Calculated properties

atomic I adsorbed on Ru/Si-terminated CsCl-type RuSi(110) precovered with 2.9 Me-amd per nm², 1.7 nm² cell, Me-amd: N,N'-dimethylacetamidinate by rev-vdW-DF2 (remark: the layer rearranges into a higher form than its reference, and a lower one may exist) => shortest bond from adsorbate I to surface Ru 2.87 Å
incoming I atom adsorbed on Ru(0001) with 5.9 I per nm² already on the surface, in-plane cell area 1.02 nm² by rev-vdW-DF2 => shortest bond from adsorbate I to surface Ru 2.66 Å